crystal & symmetry & method & mean Bader basin volume (Rh) [Å³] & mean Bader basin volume (Ir) [Å³] \\
\hline
IrRh$_4$ & I4/m & r2SCAN meta-GGA & 13.4 & 15.2 \\